First-principles data

Co2Ni3CuAl6 (space group Cm, No. 8) | EAM (force field) | compression modulus 102 GPa
GaAlSb2 (space group P3m1, No. 156) | DFT-PBEsol | compression modulus 53 GPa
CdMg3O4 (space group Pm) | MACE-MPA-0 (machine-learned potential) | compression modulus 97 GPa
MnTi2SnO6 (space group R3) | SevenNet-0 (machine-learned potential) | compression modulus 120 GPa